Calculated properties

Within PBEsol, S diffusion along the coincidence interface of Rh(111) with bcc Ta(110) (surface cell ratio 6:5, misorientation 19.5°, Ta strain ε1 = -0.4%, ε2 = -2.4%) (remark: the same calculation in r2SCAN missed its lab check; an idealized interface; may depend on the cell's width; metastable, as the host can rebuild around the defect) is found to have an energy difference between the substitutional S–vacancy pair on Rh sites and the most stable state of S there of 0.98 eV.